{"compound": "WSi2", "space_group": "I4/mmm", "system": "S trapped at a vacancy of W, S next to 5 Si", "method": "DFT-r2SCAN", "shortest S-Si interatomic distance [Å]": 2.07, "distance from S to the nearest ideal W lattice site (vacant) [Å]": 0.85}